r2SCAN meta-GGA predicts that Cu3BS4 (P-43m) has an optical transmission window width above the lowest-energy plasmon of 0.00 eV, a hyperbolic window width ΔE of 0.00 eV, a chroma C* of 33, a CIE 1976 lightness (L*) of 48, a color coordinate a* of 29 and a b* (yellowness/blueness) of 16.
r2SCAN meta-GGA gives Sc4NbN5 (I4/m) an optical transmission window width above the lowest-energy plasmon of 0.00 eV, a hyperbolic window width ΔE of 0.00 eV, a chroma C* of 17, a CIE 1976 lightness (L*) of 49, a color coordinate a* of 17 and a b* (yellowness/blueness) of 3.
r2SCAN+rVV10 predicts that trigonal Ca<sub>2</sub>Sc<sub>6</sub>S<sub>9</sub> (P-31m, no. 162) has an optical transmission window width above the lowest-energy plasmon of 0.00 eV, a hyperbolic window width ΔE of 0.69 eV, a chroma C* of 28, a CIE 1976 lightness (L*) of 43, a color coordinate a* of 28 and a b* (yellowness/blueness) of -4.
r2SCAN meta-GGA predicts that cubic CaTaN<sub>2</sub> (Fd-3m, no. 227) has an optical transmission window width above the lowest-energy plasmon of 0.00 eV, a hyperbolic window width ΔE of 0.00 eV, a chroma C* of 39, a CIE 1976 lightness (L*) of 54, a color coordinate a* of 37 and a b* (yellowness/blueness) of 11.
r2SCAN meta-GGA predicts that TaS3 (P21/m) has an optical transmission window width above the lowest-energy plasmon of 0.00 eV, a hyperbolic window width ΔE of 1.44 eV, a chroma C* of 12, a CIE 1976 lightness (L*) of 70, a color coordinate a* of 1 and a b* (yellowness/blueness) of 12.
r2SCAN+rVV10 gives orthorhombic Mg<sub>2</sub>PdAgSnSb (Pmm2, no. 25) an optical transmission window width above the lowest-energy plasmon of 0.00 eV, a hyperbolic window width ΔE of 0.00 eV, a chroma C* of 38, a CIE 1976 lightness (L*) of 55, a color coordinate a* of 31 and a b* (yellowness/blueness) of -23.
r2SCAN+rVV10 predicts that orthorhombic Zr<sub>2</sub>TiS<sub>3</sub>Cl<sub>3</sub> (Pmmn, no. 59) has an optical transmission window width above the lowest-energy plasmon of 0.00 eV, a hyperbolic window width ΔE of 1.38 eV, a chroma C* of 6, a CIE 1976 lightness (L*) of 47, a color coordinate a* of 1 and a b* (yellowness/blueness) of -6.
r2SCAN meta-GGA gives Sr2Y4Bi3O4Te (P4/mmm) an optical transmission window width above the lowest-energy plasmon of 0.37 eV, a hyperbolic window width ΔE of 1.69 eV, a chroma C* of 33, a CIE 1976 lightness (L*) of 50, a color coordinate a* of 32 and a b* (yellowness/blueness) of -9.
r2SCAN meta-GGA predicts that trigonal SrHf<sub>2</sub>N<sub>3</sub> (P-3m1, no. 164) has an optical transmission window width above the lowest-energy plasmon of 0.00 eV, a hyperbolic window width ΔE of 0.00 eV, a chroma C* of 38, a CIE 1976 lightness (L*) of 36, a color coordinate a* of 34 and a b* (yellowness/blueness) of -16.
r2SCAN meta-GGA predicts that tetragonal PbCuOTe (P4/nmm, no. 129) has an optical transmission window width above the lowest-energy plasmon of 0.00 eV, a hyperbolic window width ΔE of 0.09 eV, a chroma C* of 14, a CIE 1976 lightness (L*) of 40, a color coordinate a* of 3 and a b* (yellowness/blueness) of -14.
r2SCAN meta-GGA gives tetragonal CuZnS<sub>2</sub> (I-42d, no. 122) an optical transmission window width above the lowest-energy plasmon of 0.18 eV, a hyperbolic window width ΔE of 0.00 eV, a chroma C* of 29, a CIE 1976 lightness (L*) of 30, a color coordinate a* of 28 and a b* (yellowness/blueness) of -6.
r2SCAN+D4 predicts that trigonal Y<sub>2</sub>NBrF (P-3m1, no. 164) has an optical transmission window width above the lowest-energy plasmon of 0.49 eV, a hyperbolic window width ΔE of 1.34 eV, a chroma C* of 21, a CIE 1976 lightness (L*) of 47, a color coordinate a* of 21 and a b* (yellowness/blueness) of 3.
r2SCAN meta-GGA predicts that Rb3O (P63/mcm) has an optical transmission window width above the lowest-energy plasmon of 0.16 eV, a hyperbolic window width ΔE of 0.00 eV, a chroma C* of 28, a CIE 1976 lightness (L*) of 42, a color coordinate a* of 3 and a b* (yellowness/blueness) of 28.
r2SCAN meta-GGA predicts that Ti2O2N (Immm) has an optical transmission window width above the lowest-energy plasmon of 1.19 eV, a hyperbolic window width ΔE of 1.45 eV, a chroma C* of 5, a CIE 1976 lightness (L*) of 54, a color coordinate a* of 0.00 and a b* (yellowness/blueness) of -5.
r2SCAN meta-GGA predicts that orthorhombic W<sub>5</sub>O<sub>14</sub> (Cmmm, no. 65) has an optical transmission window width above the lowest-energy plasmon of 1.20 eV, a hyperbolic window width ΔE of 0.25 eV, a chroma C* of 29, a CIE 1976 lightness (L*) of 25, a color coordinate a* of 11 and a b* (yellowness/blueness) of -27.
r2SCAN meta-GGA gives rhombohedral Y<sub>5</sub>N<sub>3</sub>S<sub>2</sub> (R-3m, no. 166) an optical transmission window width above the lowest-energy plasmon of 0.94 eV, a hyperbolic window width ΔE of 0.34 eV, a chroma C* of 44, a CIE 1976 lightness (L*) of 41, a color coordinate a* of 44 and a b* (yellowness/blueness) of -3.